| crystal | symmetry | case | functional | result |
|---|---|---|---|---|
| PbAg4SrO4 | C2, No. 5 | -3% biaxial strain in the (010) plane | PBE | longest Ag–neighbour distance in the first coordination sphere 2.094 Å; ε⊥ (normal to the (010) plane) 5.062 % |
| AgAlOSe | Pmm2 | at 0.5 GPa | PBE+D3(BJ) | longest Ag–neighbour distance in the first coordination sphere 2.899 Å; volumetric change -2.336 % |
| Ag4NaBr5 | C2/m, No. 12 | +1.6% biaxial strain in the (001) plane | PBE | longest Ag–neighbour distance in the first coordination sphere 2.990 Å; ε⊥ (normal to the (001) plane) -1.814 % |
| orthorhombic SnAg3 | - | +0.8% biaxial strain in the (010) plane | PBE | longest Ag–neighbour distance in the first coordination sphere 3.090 Å; ε⊥ (normal to the (010) plane) -0.725 % |